DFT results

The reaction Zr* + 4 F* + 2 NMe3(g) → Zr vacancy + ZrF4(NMe3)2(g) at a top Zr atom (originally bonded to 6 F; already out on the surface, 6.4 Å from its lattice site) on F-covered monoclinic ZrO2(-111), 18.0 F atoms/nm² (rebuilt surface structure, A_cell = 1.33 nm²) was studied in ωB97M-V//r2SCAN+rVV10 (remark: not checked against measurements; the surface has many rebuilt forms, and lower ones may exist; the surface is metastable, as it has a lower form), where its energy of the overall reaction per atom removed equals 0.33 eV.

The etch reaction ZrF4(s) + 4 Htfac(g) → Zr(tfac)4(g) + 4 HF(g) (tfac = trifluoroacetylacetonate) of bulk crystalline ZrF4 in C2/c was studied in r2SCAN+rVV10, where its energy of the overall reaction per atom removed equals 2.31 eV.

The etch reaction CuCl(s) + THF(g) → CuCl(THF)(g) of bulk crystalline CuCl in F-43m was studied in RPBE//r2SCAN+rVV10 (remark: only r2SCAN+rVV10 has a lab check's verdict), where its energy of the overall reaction per atom removed equals 0.21 eV.

The reaction Ba* + 2 F* + 2 pyridine(g) → Ba vacancy + BaF2(py)2(g) (py = pyridine) at a top Ba atom (originally bonded to 7 F) on BaF2(111) (1.48 nm² cell) was studied in RPBE//r2SCAN+rVV10 (remark: not checked against measurements), where its energy of the overall reaction per atom removed equals 3.59 eV.

Within HSE06-D3(BJ)//r2SCAN+rVV10, the reaction Sn* + 4 F* + 3 SiI4(g) → Sn vacancy + SnFI3(g) + 3 SiFI3(g) at a top Sn atom (originally bonded to 6 F) on SnF4(001) (1.65 nm² cell) (remark: r2SCAN+rVV10 missed its lab check on which materials etch) is found to have an energy of the overall reaction per atom removed of 0.54 eV.

The reaction Sc* + 3 F* + 2 CO(g) → Sc vacancy + ScF3(CO)2(g) at a top Sc atom (originally bonded to 6 F) on hexacoordinate site on the (100) face of ScF3 (1.62 nm^2 surface supercell) was studied in rev-vdW-DF2//r2SCAN+rVV10 (remark: not checked against measurements; includes a rearrangement of the surface; the vacancy's form may be peculiar to r2SCAN+rVV10), where its energy of the overall reaction per atom removed equals 3.31 eV.

Within rev-vdW-DF2//r2SCAN+rVV10, the reaction Al* + 3 F* + 3 H(Me2amd)(g) → Al vacancy + Al(Me2amd)3(g) + 3 HF(g) (Me2amd = N,N'-dimethylacetamidinate) at a top Al atom (originally bonded to 6 F) on α-AlF3(01-12) at its sixfold site (1.92 nm² cell) (remark: r2SCAN+rVV10 missed its lab check on which materials etch) is found to have an energy of the overall reaction per atom removed of 5.74 eV.

Within r2SCAN+rVV10, the reaction La* + 3 Cl* + 2 H2O(g) → La vacancy + LaCl(OH)2(g) + 2 HCl(g) at a top La atom (originally bonded to 8 Cl) on (10-10) LaCl3 (1.96 nm^2 surface supercell) (remark: this method missed its lab check on which materials etch) is found to have an energy of the overall reaction per atom removed of 6.15 eV.

Within HSE06-D3(BJ)//r2SCAN+rVV10, the reaction Ga* + 3 F* + CH3OH(g) → Ga vacancy + GaF2(OCH3)(g) + HF(g) at a top Ga atom (originally bonded to 6 F) on hexacoordinate site on the (01-12) face of GaF3 (2.01 nm^2 surface supercell) (remark: r2SCAN+rVV10 missed its lab check on which materials etch) is found to have an energy of the overall reaction per atom removed of 4.31 eV.

Within r2SCAN+rVV10, the reaction Pb* + 2 F* + NH3(g) → Pb vacancy + PbF2(NH3)(g) at a top Pb atom (originally bonded to 7 F) on PbF2 (β polymorph), (111) surface (1.35 nm^2 surface supercell) (remark: not checked against measurements; the vacancy's form may be peculiar to r2SCAN+rVV10) is found to have an energy of the overall reaction per atom removed of 1.85 eV.

Within rev-vdW-DF2//r2SCAN+rVV10, the reaction Zn* + 2 F* + HCOOH(g) → ZnF(HCOO)(g) + HF(g) at the added Zn atom (originally bonded to 5 F) on ZnF2(110) with one added ZnF2 unit (1.65 nm² cell) (remark: r2SCAN+rVV10 missed its lab check on which materials etch) is found to have an energy of the overall reaction per atom removed of 1.69 eV.

The reaction Sn* + 4 F* + SiI4(g) → Sn vacancy + SnF3I(g) + SiFI3(g) at a top Sn atom (originally bonded to 5 O and 1 F) on fluorinated (110) face of rutile-phase SnO2 carrying 9.3 fluorine atoms per square nanometer (1.29 nm^2 surface supercell) was studied in ωB97M-V//r2SCAN+rVV10 (remark: r2SCAN+rVV10 missed its lab check on which materials etch; sensitive to the slab's thickness), where its energy of the overall reaction per atom removed equals 4.65 eV.

Within r2SCAN+rVV10, the reaction Ni* + 3 CO(g) → Ni(CO)3(g) at the added Ni atom (originally bonded to 3 Ni) on Ni(111) with an adatom (1.30 nm² cell) (remark: not checked against measurements) is found to have an energy of the overall reaction per atom removed of -2.76 eV.

The etch reaction InF3(s) + CH3SH(g) → InF2(SCH3)(g) + HF(g) of bulk crystalline InF3 in R-3c was studied in r2SCAN+rVV10, where its energy of the overall reaction per atom removed equals 3.16 eV.

Within HSE06-D3(BJ)//r2SCAN+rVV10, the reaction Al* + 3 F* + 2 THF(g) → Al vacancy + AlF3(THF)2(g) at a top Al atom (originally bonded to 3 F and 3 O) on F-terminated α-Al2O3(0001) (10.2 F/nm²) (rebuilt surface structure, A_cell = 1.37 nm²) (remark: not checked against measurements; the surface has many rebuilt forms, and lower ones may exist) is found to have an energy of the overall reaction per atom removed of 2.21 eV.

Within RPBE//r2SCAN+rVV10, the reaction Y* + 3 F* + 2 HNMe2(g) → Y vacancy + YF(NMe2)2(g) + 2 HF(g) at a top Y atom (originally bonded to 3 O and 3 F) on fluorinated bixbyite Y2O3(111), with 3.1 F per nm² (1.94 nm² cell) (remark: r2SCAN+rVV10 missed its lab check on which materials etch) is found to have an energy of the overall reaction per atom removed of 9.00 eV.